Calculations on AgHg₂BSe₄ [I4̄] with revTPSS (remark: doubtful: it includes the strain energy of another functional's geometry) yield a formation energy per atom of -0.1 eV atom⁻¹.
With r2SCAN+SOC, we obtain for the Y₃Pt(100) surface [Pnma] (7.0 Å slab) (remark: doubtful: it includes the strain energy of another functional's geometry) a surface energy σ of 1.1 J/m².